Calculated properties

Calculations on HgSnSeTe in Amm2 (on the lattice of PbSnSeTe) with SOGGA11 yield a D(E) averaged from about 0.2 eV below to about 0.2 eV above EF of 0.454 states/eV per atom and an average vF of 5.290 10⁵ m/s.
With HSE12s, we obtain for PtTbC2 in Amm2 ([100] axis strained uniaxially by +1%) a D(E) averaged from about 0.2 eV below to about 0.2 eV above EF of 0.211 states/eV per atom, a spin polarization ratio near the Fermi energy of 21.89 % and a maximum local spin moment of 6.051 μ_B.
With PBEsol, we obtain for WNi3 in P63/mmc a D(E) averaged from about 0.2 eV below to about 0.2 eV above EF of 0.967 states/eV per atom.
Calculations on TiSrSb2 in R-3m with BLYP yield a D(E) averaged from about 0.2 eV below to about 0.2 eV above EF of 0.369 states/eV per atom and an average vF of 3.570 10⁵ m/s.
Calculations on Hf3S5Te in P3m1 with HSE06+D3(BJ) yield a D(E) averaged from about 0.2 eV below to about 0.2 eV above EF of 0.147 states/eV per atom.
Calculations on NbMo3CN3 in P3m1 (+0.8% biaxial strain in the (0001) plane) with AM05 yield a D(E) averaged from about 0.2 eV below to about 0.2 eV above EF of 0.349 states/eV per atom.
Calculations on IrMo3Ta4 in Pmmm ((001) plane strained biaxially by +2.4%, remaining dimensions unchanged) with r²SCAN yield a D(E) averaged from about 0.2 eV below to about 0.2 eV above EF of 0.570 states/eV per atom, a strain-induced change in total energy of 31.67 meV per atom and a ⟨σ∥⟩ (tension positive) of 12.05 GPa.
Calculations on Mo2TiSe6 in P3m1 (shear strain of +1.8% between the [1-100] and [11-20] directions) with LDA (remark: doubtful: the average over energy may be far from the value at the Fermi level itself, and can even change the other way) yield a D(E) averaged from about 0.2 eV below to about 0.2 eV above EF of 0.205 states/eV per atom.
Calculations on WIrCo2 in Cmcm (+1.6% biaxial strain in the (010) plane) with PBEsol yield a D(E) averaged from about 0.2 eV below to about 0.2 eV above EF of 0.807 states/eV per atom, a spin polarization ratio near the Fermi energy of 1.14 %, a maximum local spin moment of 0.333 μ_B, a strain-induced change in total energy of 12.04 meV per atom and a ⟨σ∥⟩ (tension positive) of 9.657 GPa.
Calculations on Ca2LiGa3Al4 in P-4m2 with vdW-DF3-opt1 yield a D(E) averaged from about 0.2 eV below to about 0.2 eV above EF of 0.227 states/eV per atom.
Calculations on Ti2FeIrCo2Al2 in P-4m2 with r²SCAN (remark: doubtful) yield a D(E) averaged from about 0.2 eV below to about 0.2 eV above EF of 0.233 states/eV per atom, a spin polarization ratio near the Fermi energy of 98.32 %, a Hill shear modulus of 118.4 GPa, a Young's modulus E in the Hill approximation of 290.6 GPa, a C11 of 349.2 GPa and a C12 of 65.78 GPa.
With HSE06, we obtain for Ga3Ge2 in R-3m (remark: doubtful: it relaxed to a cell whose proportions differ from the given one's by over 8%) a D(E) averaged from about 0.2 eV below to about 0.2 eV above EF of 0.298 states/eV per atom.
With r²SCAN, we obtain for CuRhTi in Cmcm a D(E) averaged from about 0.2 eV below to about 0.2 eV above EF of 0.391 states/eV per atom.
With PBEsol, we obtain for monoclinic BiBaO3 in C2/m a D(E) averaged from about 0.2 eV below to about 0.2 eV above EF of 0.061 states/eV per atom.
With HSE06, we obtain for GaCu2CoSc4 in R-3m (biaxial ε∥ = +1.2%, (10-10) plane) a D(E) averaged from about 0.2 eV below to about 0.2 eV above EF of 0.488 states/eV per atom, a strain-induced change in total energy of 2.459 meV per atom and a ⟨σ∥⟩ (tension positive) of 1.905 GPa.
With MS2, we obtain for TaNbWMo in F-43m (+1.5% uniaxial strain along [001]) a D(E) averaged from about 0.2 eV below to about 0.2 eV above EF of 0.622 states/eV per atom, an average vF of 7.555 10⁵ m/s, a strain-induced change in total energy of 2.922 meV per atom and an applied uniaxial stress (σ > 0 for tension) of 3.931 GPa.
With LDA (VWN), we obtain for InSc3O in Pm-3m ([111] axis strained uniaxially by +1.5%) a D(E) averaged from about 0.2 eV below to about 0.2 eV above EF of 0.682 states/eV per atom.
Calculations on Mo2PtSe2Te4 in P-6m2 with mBEEF yield a D(E) averaged from about 0.2 eV below to about 0.2 eV above EF of 0.344 states/eV per atom.
Calculations on Ta2NbMo5 in I4/mmm with PBEsol yield a D(E) averaged from about 0.2 eV below to about 0.2 eV above EF of 0.527 states/eV per atom, a Hill shear modulus of 108.6 GPa, a Young's modulus E in the Hill approximation of 284.9 GPa, a C11 of 386.2 GPa, a C12 of 212.2 GPa and a C13 of 156.7 GPa.
Calculations on GaCu2AgTe4 in I-42m ((001) plane strained biaxially by +2%, remaining dimensions unchanged) with AM05 yield a D(E) averaged from about 0.2 eV below to about 0.2 eV above EF of 0.648 states/eV per atom.
With r²SCAN+SOC, we obtain for Sn5InAg in P4/mmm a D(E) averaged from about 0.2 eV below to about 0.2 eV above EF of 0.506 states/eV per atom.
With SCAN, we obtain for AuRhBa2 in R3m a D(E) averaged from about 0.2 eV below to about 0.2 eV above EF of 0.831 states/eV per atom.
With PBEsol+U, we obtain for PrRhSi in P4/nmm (remark: doubtful: the run may have ended in a false, metastable or unconverged electronic or spin state) a D(E) averaged from about 0.2 eV below to about 0.2 eV above EF of 0.995 states/eV per atom, a spin polarization ratio near the Fermi energy of 51.94 % and a maximum local spin moment of 2.409 μ_B.
With SCAN+rVV10, we obtain for In3Pu in Pm-3m (remark: not the ground state) a D(E) averaged from about 0.2 eV below to about 0.2 eV above EF of 2.214 states/eV per atom, an average vF of 1.491 10⁵ m/s, a spin polarization ratio near the Fermi energy of 81.16 % and a maximum local spin moment of 5.477 μ_B.